Calculated properties

## amorphous InGaZnO_x (In/Ga/Zn molar ratio 2/3/1), Ga atom (bonded to 5 O; 3.54 Å from the defect) at interstitial H (charge +1; as a hydroxyl; nearest metals Ga at 2.4 Å, Ga at 2.5 Å, Ga at 2.6 Å, In at 2.8 Å and Zn at 2.8 Å)
r²SCAN results
remark: not checked against measurements; a learned potential made the glass; without the cell's charged background, about 0.2 eV higher per unit of positive charge; with the core hole its sign may differ
initial-state chemical shift of the Ga 1s binding energy from its mean in the defect-free film: 0.00 eV
ΔEB(Ga 1s, initial state) with respect to the same site in the defect-free cell: -0.02 eV

## amorphous indium gallium oxide with an atomic In:Ga ratio of 1:5, Ga atom (bonded to 5 O; 3.78 Å from the defect) at an O vacancy holding one H (charge -1; as H on metal; the missing O was bonded to 1 In and 2 Ga; nearest metals Ga at 1.3 Å, Ga at 1.8 Å, In at 2.4 Å, Ga at 3.1 Å and Ga at 3.6 Å)
r²SCAN results
remark: not checked against measurements; a learned potential made the glass; the structure isn't a minimum in HSE06; it may ionize in a larger cell; metals trap two of the electrons, and in HSE06 such forms are almost never as stable as charge +1; without the cell's charged background, about 0.2 eV higher per unit of positive charge; with the core hole its sign may differ
initial-state chemical shift of the Ga 1s binding energy from its mean in the defect-free film: -0.50 eV
ΔEB(Ga 1s, initial state) with respect to the same site in the defect-free cell: -0.06 eV

## amorphous Ga2O3, Ga atom (bonded to 4 O; 3.71 Å from the defect) at an O vacancy holding one H (charge -1; as H on metal; the missing O was bonded to 3 Ga; nearest metals Ga at 1.7 Å, Ga at 1.9 Å, Ga at 2.1 Å, Ga at 3.1 Å and Ga at 3.3 Å)
r²SCAN results
remark: not checked against measurements; a learned potential made the glass; metals trap two of the electrons; includes a lasting rearrangement of the glass; without the cell's charged background, about 0.2 eV higher per unit of positive charge; with the core hole its sign may differ
initial-state chemical shift of the Ga 1s binding energy from its mean in the defect-free film: 0.35 eV
ΔEB(Ga 1s, initial state) with respect to the same site in the defect-free cell: 0.13 eV